DFT results

Calculations on the (001) surface of Zr3GeO8 in I-42m with PET-MAD, on structures that it relaxed and DFT didn't (remark: on the second side of (001), with the saddle 0.95 eV below the gas) yield a dissociative adsorption barrier of gas-phase H2O (MLIP, on MLIP-relaxed structures) of 0.00 eV.
With PET-MAD, on structures that it relaxed and DFT didn't, we obtain for a TmIrO4(100) slab in P2_1/c, No. 14 (remark: on (100), O next to Tm, H to O) a dissociative adsorption barrier of gas-phase H2O (MLIP, on MLIP-relaxed structures) of 0.03 eV, a ΔE‡(H2O* dissociation, MLIP//MLIP) of 1.03 eV, a H2O dissociation TS energy from a machine-learning potential on structures it optimized of 0.03 eV and a dissociative adsorption energy of H2O with fragments on neighboring sites, relaxed and evaluated with a machine-learned potential of 0.02 eV.
With PET-MAD, on structures that it relaxed and DFT didn't, we obtain for a Ba3Nb4O12(100) slab in Im-3m, No. 229 (remark: on the Ba3O4 side of (100), with the saddle 0.83 eV below the gas) a dissociative adsorption barrier of gas-phase H2O (MLIP, on MLIP-relaxed structures) of 0.00 eV.
With PET-MAD, on structures that it relaxed and DFT didn't, we obtain for an ordered W0.5Mo0.5Si2(110) slab in P4/mmm, No. 123 (remark: on (110), with the saddle 0.06 eV below the gas) a dissociative adsorption barrier of gas-phase H2O (MLIP, on MLIP-relaxed structures) of 0.00 eV.
With PET-MAD, on structures that it relaxed and DFT didn't, we obtain for the (112) surface of Fe6AlGe in P4/mmm (remark: on (112), O next to Al, H to Al and Fe) a dissociative adsorption barrier of gas-phase H2O (MLIP, on MLIP-relaxed structures) of 0.10 eV, a ΔE‡(H2O* dissociation, MLIP//MLIP) of 0.50 eV and a H2O dissociation TS energy from a machine-learning potential on structures it optimized of 0.10 eV.
With PET-MAD, on structures that it relaxed and DFT didn't, we obtain for a Hf3Co8Ga(0001) slab in R-3m, No. 166 (remark: on (0001), with the saddle 0.94 eV below the gas) a dissociative adsorption barrier of gas-phase H2O (MLIP, on MLIP-relaxed structures) of 0.00 eV.
Calculations on the (130) surface of YHf4N6 in Cmcm with PET-MAD, on structures that it relaxed and DFT didn't (remark: on (130), with the saddle 1.08 eV below the gas) yield a dissociative adsorption barrier of gas-phase H2O (MLIP, on MLIP-relaxed structures) of 0.00 eV.
Calculations on the (11-3) surface of HfCo3Si2 in C2/m with PET-MAD, on structures that it relaxed and DFT didn't (remark: on (11−3), with the saddle 0.68 eV below the gas) yield a dissociative adsorption barrier of gas-phase H2O (MLIP, on MLIP-relaxed structures) of 0.00 eV.